tetragonal BaFe2As2 (I4/mmm)
functional: PBE
remark: doubtful
DOS near EF (about ±0.2 eV): 0.681 states/eV per atom

SnCuAuAg (P3m1, trigonal), (11-20) face, t_film = 4.2 Å
functional: PBEsol
remark: doubtful: the k-mesh, or the interpolation on it, may be too coarse
DOS near EF (about ±0.2 eV): 0.349 states/eV per atom

Mo
functional: PBEsol
DOS near EF (about ±0.2 eV): 0.623 states/eV per atom
mean Fermi velocity ⟨vF⟩: 7.850 10⁵ m/s

ZrHfSi₂ (Pmn2₁, orthorhombic), (100) face, t_film = 5.6 Å
functional: PBE
remark: doubtful
DOS near EF (about ±0.2 eV): 0.381 states/eV per atom